Computed values

Ag2HgSnSe3S in Cm; G0W0 with spin-orbit coupling; calculated energy band gap 0.34 eV
Al9Co3Y2(310) surface in Cmcm, spin polarisation off; r²SCAN; work function Φ 3.43 eV